Simulation summary

* arsenic triselenide (As2Se3) (space group #166): r2SCAN+rVV10 energy of formation -0.10 eV per atom [lab value: As2Se3 (phase not stated): formation enthalpy = -102.51 kJ/mol (single crystal, 298.15 K)]
* Tm(OH)3 (space group P63/m): HSE06 (remark: 4f levels left out) calculated band gap 5.49 eV